- SrPdAs in #194, structure optimized with r2SCAN: LAK + Boltzmann transport with a constant relaxation time (remark: the same calculation in r2SCAN missed its lab check on Hall coefficients for a constant mean free path; so anisotropic that a polycrystal's value can lie far from the mean) ordinary low-field Hall coefficient R_H for B ∥ a at 295 K (negative for electrons) 2.34 ×10⁻¹⁰ m³/C, low-field ordinary R_H (295 K, H ∥ c) 4.37 ×10⁻¹⁰ m³/C, 295 K ordinary Hall coeff. (low field, avg. over directions, − for electrons, + for holes) 3.02 ×10⁻¹⁰ m³/C
- amorphous In-Ga-O with In:Ga = 1:1, O atom (bonded to 1 In and 2 Ga; to 2 In and 2 Ga without the defect; 2.76 Å from the defect) at an O vacancy holding one H (charge -1; as H on metal; the missing O was bonded to 2 In and 1 Ga; nearest metals Ga at 1.7 Å, In at 2.3 Å, In at 2.4 Å, Ga at 3.1 Å and In at 3.2 Å): r2SCAN meta-GGA (remark: not checked against measurements; a learned potential made the glass; metals trap two of the electrons, and in HSE06 such forms are almost never as stable as charge +1; without the cell's charged background, about 0.2 eV higher per unit of positive charge; with the core hole its sign may differ) initial-state O 1s core-level binding energy shift relative to the O average in the defect-free film 0.58 eV, initial-state ΔBE(O 1s) vs. the same atom without the defect 0.03 eV
- 2H-moly disulfide, interstitial Au: DD-RSH-CAM nearest-neighbour Au–S distance, charge state +1 2.21 angstrom, nearest-neighbour Au–S distance, charge state 0 2.54 angstrom, nearest-neighbour Au–S distance, charge state -1 2.54 angstrom
- gaseous IrBr2, name: iridium dibromide: CCSD(T)//ωB97X-D3(BJ) (remark: not checked against measurements) ionisation energy (vertical) 9.65 eV, EA_vert 3.07 eV, adiabatic electron affinity E_ea 3.17 eV, anion vertical electron detachment energy (VEDE) 3.27 eV
- polar orthorhombic (Pca2_1) HfO2, Al on 3.12% of cation sites, Sc on 3.12% of cation sites, compensating O vacancies on 1.56% of O sites, σ = 0, one Hf30AlScO63 SQS supercell, coherent polarization reversal with polar/spacer layer exchange: r2SCAN meta-GGA (remark: not checked against measurements) energy difference between the reversed and initial states at fixed dopant positions 13.6 meV per formula unit, switched charge density along c divided by two (P_s) 48.3 μC/cm²
- gas-phase DEA reaction PbOCl + e⁻ → PbCl⁻ + O: ωB97M-V//ωB97X-D3(BJ) (remark: not checked against measurements) thermochemical threshold at 0 K 1.43 eV
- orthorhombic Pca2₁ ZrO2, (111) film biaxially strained by -3%, P reversal in 32 f.u., lowest path found, path unconstrained: r2SCAN+rVV10 transition-state cell volume normalised by the number of cation sites 32.73 Å³, calculated band gap (at the transition state) 4.49 eV
- Fe diffusion along the Σ9 (221)[1-10] STGB in fcc Cu: r2SCAN meta-GGA (remark: this method missed its lab check) segregation energy relative to the most stable site in bulk Cu (negative = favourable) -0.05 eV
- amorphous In-Zn-O with In:Zn = 1:1, H atom (of a hydroxyl; nearest O at 1.040 and 1.45 Å; its O has In at 2.12 Å (which has 5 O), In at 2.16 Å (5 O), Zn at 2.46 Å (5 O)) at interstitial H (charge +1; as a hydroxyl; nearest metals Zn at 2.4 Å, In at 2.5 Å, Zn at 2.6 Å, In at 2.7 Å and Zn at 2.7 Å): LAK on r2SCAN geometries (remark: such values missed their lab check, which had only other elements; a learned potential made the glass; includes a lasting rearrangement of the glass) quadrupolar coupling C_Q(²H) 0.112 MHz, η (EFG) 0.12
- ZB indium monoarsenide, substitutional Be on the In site, charge state -1, free-carrier scattering neglected: PBEsol (partly with r2SCAN force constants) + T-matrix and Boltzmann transport (remark: the same calculation in r2SCAN missed its lab check on dopants that give free carriers; the defect's scattering is probably a little low; the host's gap nearly or wholly closes in this functional) critical defect density n_c for a 10% loss of lattice thermal conductivity (LTC) at 300 K 2e+19 cm⁻³, critical defect density n_c for a 50% loss of lattice thermal conductivity (LTC) at 300 K 3.1e+20 cm⁻³
- hydroxylated monoclinic HfO2(-111), with 2.3 terminal OH and 2.3 bridging OH per nm², Sn atom (in C8H25N4Sn; bonded to 4 N, and to 2 O of the surface) of reacted Sn(NMe2)4 (turned into C8H25N4Sn (with H from the slab, on Hf and O)), coverage 0.76 per nm²: PBEsol ΔSCF on r2SCAN+rVV10 geometries (remark: not checked against measurements; other products may be lower) core-level Sn 3d5/2 binding-energy shift (relative to Sn bonded to 4 N in gaseous Sn(NMe2)4) 0.32 eV
- parallel bilayer BN on the sliding pathway with initial state Ab Bc and final state Ab Ca, out-of-plane pressure of 8 GPa, stacking labeled bottom to top, anions in uppercase: rev-vdW-DF2 (remark: not checked against measurements) a (constrained to the monolayer lattice constant a_ML) 2.509 angstrom, change in the electrostatic potential step (top vacuum minus bottom vacuum) -661.1 mV, switchable vertical polarization in 2D (half the absolute difference in areal dipole density between the two states) 2.927 pC/m, monolayer C11^2D 290.0 N/m, monolayer C12^2D 63.8 N/m
- α-MoSi2 in I4/mmm, vacancy of Mo: RPBE (remark: not checked against measurements) relaxation volume -3.0 Å³, rate of change of formation energy with (001) in-plane biaxial tensile strain 94 meV/%, strain derivative of the defect formation energy under uniaxial tension along [100] 35 meV/%
- Si2Cl6 adsorbed on the clean, buckled-dimer Ge(100)-p(2×2) surface, adsorbed as the whole molecule, 0.78 per square nanometre: RPBE-D3//r2SCAN+rVV10 (remark: the same calculation in r2SCAN+rVV10 missed its lab check; at best metastable, as a reacted form is lower in r2SCAN+rVV10) ΔE_ads (negative means binding) -0.40 eV
- bare (001) surface of the monoclinic polymorph of WO3, ordered monolayer of the phosphonic acid C2H7O3P (R-PO(OH)2 → RPO3H* + H*, R = ethyl, H* on a surface anion), Γ = 1.84 molecules nm⁻², 1/cell: rev-vdW-DF2 (remark: not checked against measurements; protons moved, so the layer isn't quite the equation's product) energy of reaction per attached molecule starting from the unfunctionalised substrate and the gas (negative if downhill) -2.12 eV, area-normalized reaction energy with respect to the uncoated substrate and the vapor (negative values favorable) -3.9 eV/nm²
- otherwise H-covered Si(110), band of the bend of SiH bonded to Ge and two Si (2 modes per cell) at the reacting site before the step Si2H6(g) → Si2H5* + H* (at two bonded surface atoms (bare Ge and bare Ge)), 1.3 nm² cell: DFT (PBEsol) (remark: not checked against measurements) infrared band strength per cell for out-of-plane polarisation 0.9 km/mol
- low-k organosilicate glass (SiCOH) with a 1:3 CH3:Si ratio (Si30C10O55H30 supercell), reaction Si-CH3 + H2 → Si-H + CH4 of one molecule with one Si-CH3 bond, for one representative 1.83 Å Si–C bond, attacked Si coordinated by 3 O and 1 C, leaving C by 3 H and 1 Si, at 109°, 111° and 113° to the breaking bond: rev-vdW-DF2 on r2SCAN+rVV10 geometries (remark: the same calculation in r2SCAN+rVV10 missed its lab check on reaction energies; the glass is a bond-switching model) net reaction energy (zero at infinitely separated molecule and glass, byproduct evolved as free gas, exothermic negative) 0.00 eV
- SnF4(001), reaction Sn* + 4 F* + pyridine(g) → Sn vacancy + SnF4(py)(g) (py = pyridine) at a top Sn atom (originally bonded to 6 F), 1.65 nm^2 surface supercell: HSE06-D3(BJ)//r2SCAN+rVV10 (remark: not checked against measurements) overall reaction energy per atom removed 2.71 eV
- O_i in a-InGaZnO4 (quench rate 270 K/ps), at a site where it rests at charge 0 as a peroxide ion, with O bonded to Zn at 2.00 Å, In at 2.09 Å, and O bonded to In at 2.12 Å, Zn at 2.27 Å, Zn at 2.32 Å: r2SCAN meta-GGA (remark: a learned potential made the glass; not checked against measurements, and a related check on crystals missed; the RPA puts such levels lower in energy; one site in one model; includes a lasting rearrangement of the glass) trap depth E_c − E_t (0/2-) 1.00 eV
- the gas-phase dissociative ionization e⁻ + GeMe2(OH)2 → GeMe(OH)2⁺ + CH3 + 2 e⁻: ωB97M-V//ωB97X-D3(BJ) (remark: not checked against measurements) thermochemical threshold at 0 K 10.33 eV
- gas-phase reaction Ru(dmap)3 → Ru(dmap)2 + dmap, dmap: 1-dimethylamino-2-propoxo: PBE0-D3(BJ) (remark: not checked against measurements; a ground state's spin is unsure) BDE at 298 K 240.6 kJ mol⁻¹, molar reaction entropy Δ_rS_m at 298 K and 1 bar 252 J/(mol K)
- SiClN(CH3)2* → SiN(CH3)2* + Cl* on Co/Si-terminated CoSi(100): RPBE//rev-vdW-DF2 (remark: the saddle has no imaginary mode on a rigid slab; an earlier saddle may be higher; the top lies below the separated reactants or products) activation energy (E_a) relative to the adsorbed reactant state 0.33 eV
- free-standing wurtzite (P6_3mc) AlN(10-10) slab with 6 cation layers, 2×1 supercell, 3 H2O adsorbed on each surface per 31 Å² cell: r2SCAN on r2SCAN+rVV10 geometries (remark: the same calculation in r2SCAN+rVV10 missed its lab check) surface energy σ (mean of both faces, relative to the crystal and free H2O at 0 K) -1.75 J/m², E_ads per H2O on the clean slab (negative if exothermic) -2.690 eV
- a 4-atom Ni cluster on TiN(111), with a full layer of NH in the places of the next N, unreacted with the surface: r2SCAN+rVV10 (remark: this method missed its lab check; an idealized termination) energy of the heaped or upright form less the flat-lying form 0.59 eV
- PdGa in #198, structure optimized with r2SCAN: r2SCAN + Boltzmann transport with a constant relaxation time (remark: this method missed its lab check on Hall coefficients for a constant mean free path) weak-field ordinary Hall coefficient at 295 K 3.41 ×10⁻¹⁰ m³/C
- SiOₓ glass (x = 1.5, simulated as Si44O66), reaction Si-O + H2O → Si-OH + H-O of one molecule with one Si-O bond, at one 1.65 Å bond picked for a low transition state, with the attacked Si bonded to 3 O and 1 Si, and the leaving O to 2 Si at an angle of 121° to the bond, at the transition state: r2SCAN+rVV10 (remark: the glass is a bond-switching model; the highest of 2 saddles) QTAIM charge of the attacked Si center 2.84 e, leaving O Bader charge -1.56 e, QTAIM charge of the molecule's O atom -1.38 e, Bader charge on the transferred H atom 0.67 e
- gas-phase reaction Ti(NMe2)3(OH) → Ti(NMe2)3 + OH: PBE0-D3(BJ) d_reactant(Ti-O), leaving ligand 1.833 angstrom, overall Wiberg-Mayer bond order between the leaving ligand and the rest of the complex 0.88, relaxed bond stiffness (inverse compliance) of the bond being cleaved 293 N/m, Σq_Bader over the atoms of the leaving ligand, reactant state -0.65 e, D_e (frozen fragment geometries) 514 kJ mol⁻¹
- charge-compensated Ba-doped tetragonal ZrO2 (P42/nmc) with Ba on 3.12% of cation sites and vacancies on 1.56% of O sites, epitaxial constraint: polar phase (111), biaxial strain +1%, orientation of lowest energy for this phase, 1 SQS, Zr31BaO63: r2SCAN+rVV10 (remark: not checked against measurements; the tetragonal cell is distorted, and is tetragonal only on average) smallest pseudocubic lattice constant 5.120 angstrom, intermediate pseudo-cubic cell parameter 5.139 angstrom, longest pseudocubic lattice parameter 5.215 angstrom
- gas-phase reaction BF3 + H2O → BF2(OH) + HF: transition-state theory on ωB97M(2)//PBE0-D3(BJ) (remark: not checked against measurements; the barrier from the reactants' complex may be much higher) log10 of the pseudo-first-order rate constant in s⁻¹ at 100 Pa of co-reactant and 200 °C -4.9, log10 of the pseudo-first-order rate constant in s⁻¹ at 100 Pa of co-reactant and 300 °C -3.5, log10 of the pseudo-first-order rate constant in s⁻¹ at 100 Pa of co-reactant and 400 °C -2.5
- gas-phase reaction GaI2 → GaI + I: a collision-limit estimate on PBE0-D3(BJ) (remark: not checked against measurements) log10 of the upper-bound first-order rate constant (s⁻¹) in the high-pressure limit at 200 °C 2.7, log10 of the upper-bound first-order rate constant (s⁻¹) in the high-pressure limit at 300 °C 4.8, log10 of the upper-bound first-order rate constant (s⁻¹) in the high-pressure limit at 400 °C 6.3
- I* on Si-terminated tetragonal WSi2(112): detailed balance with unit sticking on optB88-vdW//rev-vdW-DF2 (remark: the same calculation in rev-vdW-DF2 missed its lab check on binding energies) base-10 logarithm of the desorption rate constant in s⁻¹ at 200 °C -15.0, base-10 logarithm of the desorption rate constant in s⁻¹ at 300 °C -9.9, base-10 logarithm of the desorption rate constant in s⁻¹ at 400 °C -6.4
- titanium disilicide in #70, bound C–vacancy pair, with the vacancy on the Si site,: r2SCAN meta-GGA (remark: not checked against measurements) log₁₀ c_v for 50% C trapping at 100 °C (c_v in vacancies per host atom) -20.7, log₁₀ c_v for 50% C trapping at 400 °C (c_v in vacancies per host atom) -11.7, log₁₀ c_v for 50% C trapping at 800 °C (c_v in vacancies per host atom) -7.5